* Cu2B2S3Se (C2, #5), Hg_Cu defect, 1/8 substitution: PBEsol substitution energy 2.66 eV
* Ga4NAs2Sb (I-4, #82), P_N defect, 1/4 substitution: optPBE-vdW (remark: doubtful: it includes the strain energy of another functional's geometry) substitution energy -0.56 eV
* Cu3Au-type Ni3In, Sb_In defect, 1/8 substitution: MACE-MPA-0 (machine-learned potential) substitution energy -0.70 eV
* MgTi3C (Pm-3m, #221), Ag_Mg defect, 1/7 substitution: HSE06 substitution energy -0.24 eV
* NaBa3Ru2O9 (P-3m1, #164), Ca_Ba defect (site 1 of 2), 1/6 substitution: r²SCAN+SOC (remark: doubtful: it includes the strain energy of another functional's geometry) substitution energy 0.68 eV
* SnS2 (I-42d, #122), Sb_Sn defect, 1/10 substitution: r2SCAN substitution energy 1.66 eV
* TiWMoAl9 (Fmm2, #42), Zn_Al defect (next to 8 Al, 1 Mo, 1 Ti and 2 W), 1/27 substitution: rev-vdW-DF2 (remark: doubtful: it includes the strain energy of another functional's geometry) substitution energy -0.06 eV
* Mg4Zn3 (P6/mmm, #191), Cd_Mg defect (14-fold site), 1/24 substitution: PBEsol substitution energy 0.02 eV
* Pt4Ag5 (I4/mmm, #139), Cu_Pt defect, 1/12 substitution: HSE06 (remark: doubtful) substitution energy -0.25 eV
* Ni2AuCuSn4 (P-3m1), Zn substituting for Sn (next to 3 Cu and 3 Ni), 1 in 16: HSE06 substitution energy 0.67 eV
* Mg2RuPt9 (P4/mmm, #123), Fe_Ru defect, 1/4 substitution: PBEsol (remark: doubtful) substitution energy -1.20 eV
* ScZr2Al (P4/mmm, #123), Mn_Zr defect, 1/16 substitution: r2SCAN (remark: doubtful: it includes the strain energy of another functional's geometry) substitution energy 0.50 eV
* Sc8Hf2Zr (P-1, #2), Nb_Sc defect (next to 2 Hf, 9 Sc and 1 Zr), 1/24 substitution: r2SCAN substitution energy 0.35 eV
* Ca2PdAl3 (P63/mmc, #194), Sr_Ca defect, 1/12 substitution: r2SCAN substitution energy 0.52 eV
* InGa7P2As6 (Cm, #8), Bi_As defect (site 3 of 6), 1/12 substitution: optB88-vdW (remark: doubtful: it includes the strain energy of another functional's geometry) substitution energy 1.11 eV
* W (Im-3m), Pt substituting for W, 1 in 32: r²SCAN+SOC (remark: doubtful) substitution energy 1.01 eV